With r2SCAN+U, we obtain for NaMgTiCl6 (space group C2/c, monoclinic) an electron effective mass mn* (density of states) of 6.2 mₑ, an effective density of states in the conduction band at 300 K of 3.9e+20 cm⁻³, a ΔE to next CB (same spin) of 0.00 eV, a spin splitting between the conduction band edges of 0.65 eV, an effective mass of a hole (m*h) of 8.1 mₑ and a hole density-of-states effective mass of 4.3 mₑ.